Hf(N(CH3)2)(NH3)Cp adsorbed on Hf/N-terminated HfN(100)
functional: r²SCAN+rVV10//rev-vdW-DF2
remark: the same calculation in rev-vdW-DF2 missed its lab check
formation energy (against Hf(s), CH4(g), NH3(g) and H2(g)): 4.85 eV

Sc-substituted InGaZnO4 (R3m, 11.1% of the In sublattice, 1.4×10²¹ cm⁻³), periodically doped crystal, Ga and Zn segregated by layer, neutral dopants, cell held at the pristine r2SCAN size and shape, no spin-orbit interaction
functional: TASK on r²SCAN geometries
remark: not checked against measurements
band velocity relative to the undoped band's (corrected for the array's band folding, conduction band, at the level that one electron per dopant would reach): 0.98
spectral weight kept by the unfolded band (conduction band, at the level that one electron per dopant would reach): 97 %
share of the band on Sc (conduction band, at the level that one electron per dopant would reach): 0.8 %
share of the band on the replaced atom before doping (conduction band, at the level that one electron per dopant would reach): 2.8 %

hexagonal titanium (space group P63/mmc), Ir solute
functional: RPBE on r²SCAN geometries
remark: the same calculation in r2SCAN missed its lab check
equilibrium activation energy of diffusion as an interstitial, from its most stable site: 1.80 eV

w-aluminum nitride, arsenic in an interstitial position, neutral spin-1/2 defects at 1×10²⁰ cm⁻³, direction-averaged
functional: PBEsol (partly with r²SCAN force constants) + T-matrix and Boltzmann transport
remark: the same calculation in r2SCAN missed its lab check; leaves out scattering by the defect's spin or reorientation
lattice thermal conductivity at 200 K: 116 W/(m K)
lattice thermal conductivity at 400 K: 73.8 W/(m K)
lattice thermal conductivity at 600 K: 56.5 W/(m K)

amorphous oxide with a metal composition of In:Ga:Zn = 3:2:1, O atom (neighbours Ga at 1.90 Å (which has 4 O), Ga at 1.95 Å (5 O), In at 2.07 Å (6 O)), no defects, quench #3, broadening = 1 eV, energy calibrated to expt. ZnO peak
functional: r²SCAN with a full core hole
remark: such values missed their lab check; a learned potential made the glass
onset of the O K-edge absorption (where the cross-section reaches 0.25 Mb): 531.99 eV
centroid of the O K-edge absorption (over 528 to 548 eV): 539.02 eV
peak energy of the O K-edge absorption (1st of 3 peaks): 534.0 eV
peak energy of the O K-edge absorption (2nd of 3 peaks): 538.1 eV
peak energy of the O K-edge absorption (3rd of 3 peaks): 543.7 eV

aqueous cleavage of the Ti-N bond of Ti(OOH)(OH)2-NHTi(OH)3 (a cluster model of titanium nitride in peroxide) by H3PO4, extra explicit waters: 3, etchant: 1 M, path: new group binds to the metal first
functional: PBE0-D3(BJ)/SMD//B3LYP-D4
remark: this method missed its lab check; the change with temperature is unreliable; the metal has fewer neighbors than in many solids, so may react far more easily than its film; the metal may hold too few waters; ωB97M-V's barriers on metals are below measured ones; forms with a further bridge, which can be much lower, were left out
log10 of the Eyring rate per bond in s⁻¹ (80 °C, 1 mol/L of etchant): 7.9
log10 of the Eyring rate per bond in s⁻¹ (160 °C, 1 mol/L of etchant): 8.7

conversion of adsorbed Ir(CH2CHCH2)3 and adsorbed oxygen into adsorbed Ir(CH2CHCH2)2 and adsorbed CH2CH(CH2)O on Ir(100)
functional: RPBE//rev-vdW-DF2
remark: this method puts whole depositions too far uphill
reaction energy (each species adsorbed separately): -2.88 eV

[Ir(H2O)6]³⁺ + C2H3O2⁻ ⇌ [Ir(C2H3O2)(H2O)5]²⁺ + H2O in water, ligand, in any protonation state: acetate
functional: ωB97M-V/SMD//B3LYP-D4 with no outer waters
remark: this method missed its lab check; the method's mean absolute error on like measurements is 9.3 log units
log10 of the binding constant at 25 °C: 16.8
standard Gibbs energy of reaction at 25 °C: -95.7 kJ/mol

(10-14) facet of CoCl2, reaction Co* + 2 Cl* + 2 H2O(g) → Co vacancy + Co(OH)2(g) + 2 HCl(g) at a top Co atom (originally bonded to 5 Cl), cell area 1.49 nm²
functional: HSE06-D3(BJ)//r²SCAN+rVV10
remark: r2SCAN+rVV10 missed its lab check on which materials etch
overall reaction energy per atom removed: 4.83 eV

second transition state in the aqueous oxidation of the Ge-Si bond of Ge(SiH3)3-SiH3 (a cluster model of SiGe) by H2O2 with HF, 3 further explicit waters, etchant at 1 mol/L, its parts already together, multistep oxidation; at this point: Ge-O forms, Ge-Si breaks, O-O breaks and 2 H transfers
functional: B3LYP-D4/C-PCM
Ge-Si distance (bond to the leaving group): 2.513 Å
magnitude of the imaginary frequency: 471 cm-1
Ge-O distance (forming bond): 2.656 Å
angle between the forming bond and the bond to the leaving group: 41 degrees

trigonal Al3Ni2 (space group P-3m1), vacancy-assisted lithium migration, occupying the Al lattice site, associated with a missing Al atom
functional: optB86b-vdW on r²SCAN geometries
remark: not checked against measurements; the host rearranges differently round the pair and the lone vacancy; in the lowest pair an atom of Ni has filled the Al vacancy and left its own site empty
solute-vacancy binding energy (positive if they attract): 0.11 eV

(110) facet of MgF2, reaction Mg(CH3COO)2* → Mg vacancy + Mg(CH3COO)2(g) at a top Mg atom (originally bonded to 5 F), cell area 1.58 nm²
functional: r²SCAN+rVV10
remark: not checked against measurements; a state may be metastable
desorption energy of the etch product: 5.64 eV

diamond cubic silicon, tellurium substitutional complexed with a tin substitutional, overall spin moment 0 μB when the defect charge is +2, 1 μB when it is +1
functional: HISS
remark: such values missed their lab check
relaxation energy (charge +2, from the geometry of charge +1): 0.04 eV
Huang Rhys factor (charge +2, from the geometry of charge +1): 1.6
effective phonon energy (charge +2, along the +2/+1 configuration coordinate): 23 meV
relaxation energy (charge +1, from the geometry of charge +2): 0.03 eV
Huang Rhys factor (charge +1, from the geometry of charge +2): 1.5
effective phonon energy (charge +1, along the +2/+1 configuration coordinate): 20 meV

Nb_Hf near the a-HfO2/a-InGaZn4O7 interface, site in the amorphous HfO2 film, 0.8 Å off interface 1, CN = 5 (O)
functional: TASK
remark: one site in one model; shallow levels aren't counted; includes a wider rearrangement of the stack
stable charge across the gap of amorphous InGaZn4O7: 1 e

α-cristobalite SiO2(101) with a single-silanol density of 4.9 nm⁻², band of the Si-O stretch of O bonded to Hf and Si (mixed with the bend of OH bonded to Hf and Si; one mode per cell) at the reacting site after the step O-HfCl3* + Me2NNH2 → O-HfCl2(NHNMe2)* + HCl (earlier: HfCl4 binds at O-H and loses Cl as HCl), simulation cell of 1.6 nm²
functional: PBEsol
remark: such values missed their lab check in r2SCAN+rVV10; the product may have lower forms
harmonic wavenumber: 1031 cm-1

amorphous In-Zn mixed oxide with a molar In-to-Zn ratio of 5:1, H atom (neighbours In at 1.89 Å (which has 4 O), In at 1.98 Å (6 O); nearest O at 2.41 and 2.48 Å) at interstitial H (charge -1; as H on metal; nearest metals In at 1.9 Å, In at 2.0 Å, In at 2.9 Å, Zn at 3.1 Å and Zn at 3.4 Å)
functional: r2SCAN
remark: such values missed their lab check, which had only other elements; a learned potential made the glass; usually not the lowest form at this charge
quadrupole coupling C_Q of ²H: 0.032 MHz
field-gradient asymmetry η: 0.82